Computed values

r2SCAN molecular dynamics predicts that the recoil ejection of OH from the surface of rearranged form of amorphous InGaZnO4 with OH (kick along the outward normal to the group OH as a whole, which has 2 O-Zn bonds to the surface and whose O lies 0.61 Å below the highest atom, 1.16 nm² cell at 0 K, one trajectory after a recoil of 5.342 eV) (remark: a learned potential made the glass) has a backward pull on the OH unit 7.12 fs into the trajectory of 2.85 eV/Å, a backward pull on the OH unit 15.27 fs into the trajectory of 2.65 eV/Å, a backward pull on the OH unit 24.27 fs into the trajectory of 2.02 eV/Å, a backward pull on the OH unit 37.77 fs into the trajectory of 0.93 eV/Å, a backward pull on the OH unit 52.77 fs into the trajectory of 0.51 eV/Å and a backward pull on the OH unit 72.27 fs into the trajectory of 0.28 eV/Å.